[HSE06] β-silicon nitride, Si-site Mg complexed with an interstitial H atom, charge 0, spin 1/2, about Cs symmetry, nucleus: Si with 4 N at 1.71 to 1.73 Å, 1.73 Å from the atom with the most spin: N↑ − N↓ in the atom's Voronoi cell = 0.006 electrons, atomic s spin population ρ_s (PAW sphere) = -0.003 electrons, p contribution to the site's PAW-sphere spin magnetisation = -0.006 electrons, N_d↑ − N_d↓ in the atom's PAW sphere = 0.008 electrons